{"compound": "the reaction Ta(NH2)Br* → Ta(NH2)* + Br* on N-terminated ε-TaN(10-11)", "method": "rev-vdW-DF2", "Ta-Br distance in the transition state (breaking bond) [Å]": 3.09, "magnitude of the transition state's imaginary frequency (rigid slab) [cm-1]": 30, "net Bader charge on the adsorbate in the transition state [e]": 0.34, "zero-point correction to the forward barrier [eV]": -0.06}